Simulation summary

We ran r2SCAN on a Zn atom (bonded to 4 O; 3.74 Å from the defect) at interstitial H (charge -1; as H on metal; nearest metals In at 1.9 Å, In at 1.9 Å, Zn at 2.9 Å, Ga at 3.1 Å and Zn at 3.7 Å) in amorphous InGaZnO4 (cooled at 270 K/ps) (remark: not checked against measurements; a learned potential made the glass; usually not the lowest form at this charge; without the cell's charged background, about 0.2 eV higher per unit of positive charge; with the core hole its sign may differ) and found that its initial-state Zn 1s binding energy relative to the average for zinc in the defect-free film is 0.31 eV and its initial-state zinc 1s core-electron binding energy minus that of the same atom without the defect is 0.03 eV.